First-principles data

When Hf3ZrNb2N6 (#156) (biaxially strained by -3% in the (0001) plane) is calculated with LDA, the theoretical VBM–CBM gap is 0.0 eV.
We ran MACE-MPA-0 (machine-learned potential) on Sc2InAlO6 (#146) (biaxially strained by +2% in the (0001) plane) and found that its volume per atom is 12 A^3/atom.